1. SiO2/Si(110) interface, Si atom (bonded to 4 Si at 2.35 to 2.36 Å; 8.6 Å into the Si from the interface) in a stack: r²SCAN ΔSCF on HSE06 geometries (remark: atoms' shifts narrowly missed their lab check; one small model of the interface; the frozen core made Si's shifts 12% too large in test molecules) ΔEB(Si 2p) referenced to the average line position inside the silicon 0.00 eV
2. diamond cubic Si (space group Fd-3m), B on Si's site next to a vacancy of Si, charge +1, atom: Si with 1 B at 2.04 Å and 3 Si at 2.38 to 2.39 Å, 2.0 Å from the defect: r²SCAN ΔSCF (remark: such values missed their lab check; one k-point can split like atoms by about 0.3 eV; the frozen core may make Si's shifts 10 to 20% too large) Si 2p core-level shift relative to the perfect crystal 0.22 eV, initial-state Si 2p binding-energy shift with respect to the pristine crystal 0.18 eV, ΔEB(Si 2p) due to final-state effects (vs. the pristine host) 0.04 eV